Simulation summary

Sc4CS3 (I4/mmm), (100) surface, 12.6 Å film / HISS / density of electronic states g(E) within roughly 0.2 eV on either side of the Fermi level 0.345 states/eV per atom
CrPd4 (I4/m) / r2SCAN meta-GGA (remark: not the ground state) / density of electronic states g(E) within roughly 0.2 eV on either side of the Fermi level 1.137 states/eV per atom / DOS spin polarization near EF 71.13 % / largest single-site spin moment (m_max) 3.489 μB
(10-11)-oriented Mn3Fe surface (P63/mmc), 11.5 Å film / optB86b-vdW / density of electronic states g(E) within roughly 0.2 eV on either side of the Fermi level 1.389 states/eV per atom
(110)-oriented ordered Hf0.25Zr0.25Ti0.5N surface (P4mm), 8.8 Å film / DFT-LDA / density of electronic states g(E) within roughly 0.2 eV on either side of the Fermi level 0.441 states/eV per atom